Computed values

- SbSe2 in C2/m, neutral vacant Sb site, Sb-rich: r²SCAN+rVV10 formation enthalpy 1.80 eV
- NaMnCrF6 in P321: r²SCAN+U calculated direct gap E_g^dir 3.77 eV
- BaIBr in Pnma: r²SCAN+rVV10 mean atomic volume 36.9 Å³ per atom
- Be2Ge2As3P in C2, C on P's site: the study of a defect (r²SCAN, against HSE06's band edges) defect formation energy E_f (E_F at midgap, most favorable chemical potentials) 1.74 eV, ΔH_f of the defect at E_F = E_VBM + E_g/2 on its energetically preferred site, in its most favorable growth limit 1.74 eV
- TiAs2O7 in C2/c: r²SCAN+rVV10 E_form -1.94 eV per atom
- NbPt3 in Pmmn, (021) surface: r²SCAN+rVV10 specific surface energy 2.53 J/m²
- W12Al7CuO48 in P1: PBE0 E_form -2.33 eV per atom
- HfGeTe3 in Pnma: r²SCAN+rVV10 mean atomic volume 31.6 Å³ per atom